Formula, Space group, Theory, Absolute value of the spin moment μ_S at the Cr site (SOC included) [Bohr magnetons]
CrHf3S8, R-3m, r2SCAN+rVV10, 2.62
Tl3In3CrBr8, "C2/m, no. 12", r2SCAN+U+rVV10, 3.60